| formula | case | functional | remark | result |
|---|---|---|---|---|
| isolated neutral Sb–Pb atom pair | lowest electronic state found, head-on collision, vs. center-of-mass energy | scalar-relativistic ωB97M-V | not checked against measurements; lacks spin-orbit coupling, which matters here | closest-approach distance at 1 eV 2.106 Å; closest-approach distance at 3 eV 2.004 Å; closest-approach distance at 10 eV 1.812 Å; closest-approach distance at 30 eV 1.577 Å; closest-approach distance at 100 eV 1.295 Å |
| isolated neutral Mg–Mn atom pair | lowest electronic state found, head-on collision, vs. center-of-mass energy | scalar-relativistic ωB97M-V | not checked against measurements | closest-approach distance at 1 eV 2.423 Å; closest-approach distance at 3 eV 1.972 Å; closest-approach distance at 10 eV 1.492 Å; closest-approach distance at 30 eV 1.173 Å; closest-approach distance at 100 eV 0.892 Å; closest-approach distance at 300 eV 0.637 Å |
| isolated neutral B–Nb atom pair | lowest electronic state found, head-on collision, vs. center-of-mass energy | scalar-relativistic LDA | not checked against measurements | closest-approach distance at 1000 eV 0.3768 Å; closest-approach distance at 3000 eV 0.2329 Å |
| isolated neutral Al–Hf atom pair | lowest electronic state found, head-on collision, vs. center-of-mass energy | scalar-relativistic PBE0 | not checked against measurements | closest-approach distance at 300 eV 0.774 Å; closest-approach distance at 1000 eV 0.547 Å; closest-approach distance at 3000 eV 0.3795 Å |
| an isolated pair of neutral Ag and Pb atoms | lowest electronic state found, head-on collision, by centre-of-mass energy | scalar-relativistic ωB97M-V | not checked against measurements; lacks spin-orbit coupling, which matters here | closest-approach distance at 1 eV 2.106 Å; closest-approach distance at 3 eV 1.991 Å; closest-approach distance at 10 eV 1.788 Å; closest-approach distance at 30 eV 1.555 Å; closest-approach distance at 100 eV 1.279 Å |
| an isolated pair of neutral O and S atoms | lowest electronic state found, head-on collision, by centre-of-mass energy | scalar-relativistic r2SCAN | not checked against measurements | closest-approach distance at 1000 eV 0.330 Å; closest-approach distance at 3000 eV 0.1996 Å |
| isolated neutral K–Ta atom pair | lowest electronic state found, head-on collision, vs. center-of-mass energy | scalar-relativistic r2SCAN | not checked against measurements | closest-approach distance at 300 eV 0.838 Å; closest-approach distance at 1000 eV 0.602 Å; closest-approach distance at 3000 eV 0.4279 Å |
| an isolated pair of neutral Os and Pb atoms | lowest electronic state found, head-on collision, by centre-of-mass energy | scalar-relativistic MP2 | not checked against measurements; lacks spin-orbit coupling, which matters here | closest-approach distance at 1 eV 2.022 Å; closest-approach distance at 3 eV 1.944 Å; closest-approach distance at 10 eV 1.794 Å; closest-approach distance at 30 eV 1.566 Å; closest-approach distance at 100 eV 1.296 Å |
| isolated neutral Ag–Sn atom pair | lowest electronic state found, head-on collision, vs. center-of-mass energy | scalar-relativistic Hartree-Fock | not checked against measurements | closest-approach distance at 1 eV 2.190 Å; closest-approach distance at 3 eV 2.012 Å; closest-approach distance at 10 eV 1.760 Å; closest-approach distance at 30 eV 1.510 Å; closest-approach distance at 100 eV 1.236 Å; closest-approach distance at 300 eV 0.977 Å |
| isolated neutral O–Mg atom pair | lowest electronic state found, head-on collision, vs. center-of-mass energy | scalar-relativistic PBE0 | not checked against measurements | closest-approach distance at 1 eV 1.365 Å; closest-approach distance at 3 eV 1.296 Å; closest-approach distance at 10 eV 1.155 Å; closest-approach distance at 30 eV 0.958 Å; closest-approach distance at 100 eV 0.673 Å; closest-approach distance at 300 eV 0.476 Å |
| an isolated pair of neutral Se and Au atoms | lowest electronic state found, head-on collision, by centre-of-mass energy | scalar-relativistic ωB97M-V | not checked against measurements | closest-approach distance at 1000 eV 0.692 Å; closest-approach distance at 3000 eV 0.509 Å |
| isolated neutral Ga–Ir atom pair | lowest electronic state found, head-on collision, vs. center-of-mass energy | scalar-relativistic Hartree-Fock | not checked against measurements | closest-approach distance at 300 eV 0.893 Å; closest-approach distance at 1000 eV 0.665 Å; closest-approach distance at 3000 eV 0.4921 Å |
| isolated neutral Al–Zn atom pair | lowest electronic state found, head-on collision, vs. center-of-mass energy | scalar-relativistic MP2 | not checked against measurements | closest-approach distance at 1000 eV 0.4571 Å; closest-approach distance at 3000 eV 0.3034 Å |
| isolated neutral Mo–Ag atom pair | lowest electronic state found, head-on collision, vs. center-of-mass energy | scalar-relativistic ωB97M-V | not checked against measurements | closest-approach distance at 1 eV 2.083 Å; closest-approach distance at 3 eV 1.945 Å; closest-approach distance at 10 eV 1.709 Å; closest-approach distance at 30 eV 1.448 Å; closest-approach distance at 100 eV 1.159 Å; closest-approach distance at 300 eV 0.922 Å |
| isolated neutral Si–Pt atom pair | lowest electronic state found, head-on collision, vs. center-of-mass energy | scalar-relativistic MP2 | not checked against measurements; lacks spin-orbit coupling, which matters here | closest-approach distance at 1 eV 1.575 Å; closest-approach distance at 3 eV 1.534 Å; closest-approach distance at 10 eV 1.431 Å; closest-approach distance at 30 eV 1.268 Å; closest-approach distance at 100 eV 1.039 Å; closest-approach distance at 300 eV 0.810 Å |
| isolated neutral Li–As atom pair | lowest electronic state found, head-on collision, vs. center-of-mass energy | scalar-relativistic PBE0 | not checked against measurements | closest-approach distance at 1000 eV 0.275 Å; closest-approach distance at 3000 eV 0.1635 Å |